{"formula": "orthorhombic SnAl₂Sr₃Ge", "sg": "Imm2", "xc": "DFT-HSE06", "calculated band gap [eV]": 0.00}